Calculated properties

α-cristobalite SiO2 cut along the (101) plane and hydroxylated to 4.9 Q³ Si–OH groups per nm², etch step (*O)3SiBr + HF(g) + H2O(g) → (*O)2SiBrF + *OH + H2O(g) (HF breaking the Si-O back bond, with H2O as the proton's relay), 1.63 nm² cell / rev-vdW-DF2//r2SCAN+rVV10 (remark: not checked against measurements; a better way to the gas may need less) / energy required to desorb the volatile reaction product 0.70 eV
w-CoO(0001) with a bridging OH density of 5.7 × 10¹⁴ cm⁻² (Co native oxide model), reaction O-H* + Ru(dmbd)(CO)3 → O-Ru(CO)3(dmbd·H)* (Ru(dmbd)(CO)3 = tricarbonyl(2,3-dimethylbutadiene)ruthenium), 1.40 nm² cell / HSE06-D3(BJ)//r2SCAN+rVV10 (remark: r2SCAN+rVV10 missed its lab check on barriers; a lower path may exist) / transition-state energy relative to the adsorbed state 1.78 eV / apparent activation energy relative to the separated reactants 1.00 eV
Mo (molybdenum) in Im-3m, interstitial N atom / r2SCAN (remark: not checked against measurements) / relative formation energy of N (most stable site = 0) 0.00 eV
gas-phase ion-pair dissociation e⁻ + GeHBr3 → GeHBr2⁺ + Br⁻ + e⁻ / r2SCAN-D4//ωB97X-D3(BJ) (remark: not checked against measurements) / thermochemical onset at 0 K 7.93 eV
amorphous HfO2 with 6.7 OH per nm², reaction [C4H4N]* + Hf(NMe2)4 → NMe2* + [C4H4N]Hf(NMe2)3 (Hf(NMe2)4 = tetrakis(dimethylamido)hafnium) at a full inhibitor layer of pyrrole (bound by pyrrole + OH* → C4H4N* + H2O; 3.3 per nm²), less one molecule per cell,, 1.19 nm² cell, gas at 10 Pa / transition-state theory on r2SCAN+rVV10 (remark: not checked against measurements; from a constrained structure, not a true saddle; one patch of a glass that a learned potential made; the products lie above the transition state; with estimated vibrations) / log10 of the prefactor of the reaction from the adsorbed state in s⁻¹ at 250 °C 7.5 / decadic logarithm of the rate coefficient in s⁻¹ for reaction out of the adsorbed state at 250 °C -0.1
WOCl4(ads) on Si0.5Ge0.5(100)-(2×1)-H, with two H per dimer, one on each atom, coverage 0.82 per nm², intact / rev-vdW-DF2//r2SCAN+rVV10 (remark: not checked against measurements; the gap nearly closes, so it's sensitive to the cell and method; one random arrangement of the alloy) / adsorption energy E_ads (negative = exothermic) -0.67 eV
gas-phase dissociative electron attachment e⁻ + InCl2(OMe) → InCl2⁻ + OCH3 / r2SCAN-D4//ωB97X-D3(BJ) (remark: not checked against measurements) / thermochemical onset at 0 K -0.57 eV
decomposition of the BO adsorbate to B and O adatoms on mixed Al/Sc-terminated Al3Sc(111) / harmonic transition-state theory on rev-vdW-DF2 (remark: this method missed its lab check on barriers; the saddle has no imaginary mode on a rigid slab; the surface itself rearranges) / log₁₀ of the forward rate constant kf (s⁻¹) at 200 °C 7.4 / log₁₀ of the forward rate constant kf (s⁻¹) at 300 °C 8.3 / log₁₀ of the forward rate constant kf (s⁻¹) at 400 °C 9.0
adsorbate-free Al(111), Si atom (in C3H9Si; bonded to 3 C, and to Al of the surface) of the adsorbed product of the step SiMe3(NMe2) → SiMe3* + NMe2*, coverage 0.91 per nm² / r2SCAN+rVV10 (remark: the product may have lower forms) / Si-C bond length (min) 1.88 Å / longest Si-C bond distance 1.89 Å / Si–Al(surf) bond length 2.55 Å / height along the surface normal, measured from the adsorbate-free slab's topmost heavy atom 2.8 Å
O_i in a-In-Ga-O (In:Ga = 1:5), charge -2, as an oxide ion, with O bonded to Ga at 1.86 Å, Ga at 1.92 Å, Ga at 2.02 Å / r2SCAN (remark: a learned potential made the glass) / highest harmonic frequency from a partial Hessian of the defect atoms only 606 cm-1 / QTAIM charge of that O atom -1.32 e
aqueous [In(SO4)(H2O)5]⁺, octahedral, singlet, ligand bound by 1 sulfuryl O; ligand, in any protonation state: sulfate / ωB97M-V/SMD//B3LYP-D4 with no outer waters / IAO charge on In 1.69 e / IAO charge on the SO4 ligand -1.50 e / mean IAO partial charge on the H₂O ligands 0.16 e / q_IAO(most positive H) 0.449 e
HCOOH on a Si(100)-(2×1) slab whose dimer atoms each carry one H, coverage 0.85 per nm², intact / r2SCAN+rVV10 (remark: at best metastable, as a reacted form is lower in r2SCAN+rVV10) / deformation energy of the surface 0.02 eV / adsorbate contribution to the deformation energy 0.01 eV / interaction energy of the deformed adsorbate and surface -0.34 eV / change in nonlocal dispersion energy on adsorption -0.16 eV / ΔZPE of adsorption 0.02 eV / highest-frequency harmonic mode of the adsorbate 3541 cm-1
amorphous Al2O3 with 7.2 OH per nm², surface O atom (bonded to H and 2 Al, and to Zr of the adsorbate; donating an H bond to O; 1.3 Å below the adsorbate-free surface's top heavy atom) beside intact adsorbed ZrCl4, coverage 0.90 per nm² / r2SCAN on r2SCAN+rVV10 geometries (remark: one small patch, and a learned potential made the glass; the surface is metastable, as it has a lower form; a bond of the surface opens) / O Bader charge (ground state) -1.53 e / QTAIM charge of O in the presence of the core hole, including the hole's charge -0.98 e
khatyrkite (copper dialuminide), Mo incorporated on the Al sublattice / r2SCAN (remark: not checked against measurements) / lowest principal elastic dipole moment (positive sign: defect expands the lattice) -2.8 eV / second-largest principal component of the elastic dipole tensor (positive if the defect expands the lattice) -1.5 eV / elastic dipole tensor, max. principal value (> 0 for expansion) -0.5 eV
amorphous 2:1:3 indium-gallium-zinc oxide, O atom (neighbours Ga at 1.86 Å (which has 3 O), Zn at 1.97 Å (4 O), In at 2.15 Å (5 O); 2.86 Å from the defect) at an O vacancy (charge +1; the missing O was bonded to 1 Ga and 2 Zn; nearest metals Ga at 1.7 Å, Zn at 2.0 Å, Zn at 2.1 Å, Zn at 3.0 Å and Ga at 3.5 Å) / HSE06 on r2SCAN geometries (remark: not checked against measurements; a learned potential made the glass; this form is never the stable one in HSE06) / ¹⁷O isotropic hyperfine coupling constant -39.5 MHz / smallest-magnitude principal component of the oxygen-17 hyperfine interaction -29.2 MHz / principal value of A(¹⁷O) with the second-largest magnitude -29.6 MHz / principal ¹⁷O hyperfine coupling constant of largest magnitude -59.7 MHz
TiSi2 (titanium disilicide) in Fddd, freestanding 1.7-nm-thick (001)-oriented thin film, with a the shortest axis and c the longest, 8 atomic layers, 300 K, current along [1-10] / RPBE on rescaled r2SCAN geometries (remark: not checked against measurements) / conductance per unit width in the ballistic limit (Fermi energy shifted by -0.2 eV) 10.1 G₀/nm / conductance per unit width in the ballistic limit (Fermi energy shifted by -0.1 eV) 10.1 G₀/nm / conductance per unit width in the ballistic limit (Fermi energy shifted by +0.1 eV) 12.0 G₀/nm / conductance per unit width in the ballistic limit (Fermi energy shifted by +0.2 eV) 13.2 G₀/nm